- Si dangling bond (backed by three O) with Al in place of the Si near the interface of SiO2 on Si0.75Ge0.25(001) strained to Si, 3.6 Å into the a-SiO2 from interface 2: r2SCAN (remark: one site in one model; not checked against measurements) passivation reaction energy (negative if exothermic) exchanging atoms with fcc Al and Si (Fermi level at mid-gap of Si0.75Ge0.25) -2.08 eV